Task: estimate the r2SCAN+SOC result for a Ge atom occupying a C lattice site in Si5C (P-4m2, tetragonal) (1-in-8 replacement).
Answer: ΔE_sub -0.46 eV

Task: estimate the r2SCAN result for a B atom occupying a N lattice site (site 3 of 3) in TiZr2Hf3N6 (P-3m1, trigonal) (1-in-24 replacement) (remark: doubtful).
Answer: ΔE_sub 2.15 eV

Task: estimate the HSE06 result for a Hf atom occupying an Y lattice site in Zr11Y (P6/mmm, hexagonal) (1-in-4 replacement).
Answer: ΔE_sub 0.09 eV

Task: estimate the optB88-vdW result for a Br atom occupying a Te lattice site in Y5Te (P4/mmm, tetragonal) (1-in-4 replacement) (remark: doubtful: it includes the strain energy of another functional's geometry).
Answer: ΔE_sub 0.23 eV

Q: What does r2SCAN+SOC give for an Ag atom occupying a Cu lattice site (site 2 of 2) in Cu3SbTe4 (I-42m, tetragonal) (1-in-12 replacement) (remark: doubtful: it includes the strain energy of another functional's geometry)?
A: The ΔE_sub is 0.18 eV.

Q: What does r2SCAN+rVV10 give for Ga substituting for Sn in SnPSe3 (P21/c) (1 in 8)?
A: The ΔE_sub is 0.94 eV.

Task: estimate the r2SCAN result for a Zr atom occupying a Ca lattice site in Pd4Ca2Ge3Si (C222, orthorhombic) (1-in-6 replacement) (remark: doubtful).
Answer: ΔE_sub 0.79 eV

Task: estimate the HSE06 result for I substituting for Te in V3Te (Pm-3n) (1 in 8).
Answer: ΔE_sub 2.38 eV

Task: estimate the r2SCAN result for a Se atom occupying a Te lattice site in Nb5Te (C2/m, monoclinic) (1-in-4 replacement).
Answer: ΔE_sub -0.21 eV

Task: estimate the PET-MAD-S 1.6 (machine-learned potential) result for a Cl atom occupying a Te lattice site (site 2 of 5) in Sn2Pb8Se5Te5 (P1, triclinic) (1-in-10 replacement).
Answer: ΔE_sub -0.78 eV

Q: What does PBEsol give for S substituting for O (site 1 of 4) in CaGa4O7 (C2/c) (1 in 14)?
A: The ΔE_sub is 2.91 eV.

Q: What does PET-OMAD-S (machine-learned potential) give for an Au atom occupying a Cd lattice site in CdBeSi2As4 (I-4, tetragonal) (1-in-4 replacement)?
A: The ΔE_sub is 0.57 eV.

Task: estimate the r2SCAN+D3(BJ) result for a P atom occupying a S lattice site (site 2 of 3) in Pt2V2S3Se5 (Cm, monoclinic) (1-in-6 replacement).
Answer: ΔE_sub 1.12 eV

Q: What does BEEF-vdW give for Ti substituting for Ir in IrO2 (Pa-3) (1 in 16) (remark: doubtful: it includes the strain energy of another functional's geometry)?
A: The ΔE_sub is -6.51 eV.

Task: estimate the mBEEF result for a Pd atom occupying a Pt lattice site in Al3AuPt2Zr3 (P31m, trigonal) (1-in-6 replacement) (remark: doubtful: it includes the strain energy of another functional's geometry).
Answer: ΔE_sub 0.96 eV

Q: What does HSE06 give for an Al atom occupying a Zn lattice site (next to 1 Ni, 7 Rh and 6 Zn) in Zn3NiRh2 (P-3m1, trigonal) (1-in-18 replacement)?
A: The ΔE_sub is -1.89 eV.

Q: What does PBEsol give for Ir substituting for Rh in YRuRh2C (Cmmm) (1 in 12)?
A: The ΔE_sub is 0.26 eV.

Task: estimate the HSE06 result for Mn substituting for Ga (site 3 of 4) in InGa4N5 (Cm) (1 in 12) (remark: doubtful: it includes the strain energy of another functional's geometry).
Answer: ΔE_sub 1.53 eV

Q: What does BLYP give for Ge substituting for Bi (site 1 of 2) in KNaMg2Bi2 (P4mm) (1 in 8) (remark: doubtful: it includes the strain energy of another functional's geometry)?
A: The ΔE_sub is 1.06 eV.

Q: What does PET-MAD-S 1.6 (machine-learned potential) give for a Cl atom occupying an I lattice site in InYFr2I6 (Fm-3m, cubic) (1-in-24 replacement)?
A: The ΔE_sub is -0.97 eV.

Q: What does PBEsol give for a Li atom occupying a Ni lattice site in Al10NiMo (R-3, rhombohedral) (1-in-4 replacement)?
A: The ΔE_sub is 0.30 eV.

Q: What does r2SCAN give for Re substituting for Ti in A15 Ti3Ir (Pm-3n) (1 in 24)?
A: The ΔE_sub is -0.50 eV.

Q: What does r2SCAN give for a P atom occupying a N lattice site in SnTi4SiN2 (P-6m2, hexagonal) (1-in-8 replacement)?
A: The ΔE_sub is 2.72 eV.

Task: estimate the PBEsol result for an Ag atom occupying a Ta lattice site in B-Ta2O5 (C2/c, monoclinic) (1-in-8 replacement).
Answer: ΔE_sub 12.80 eV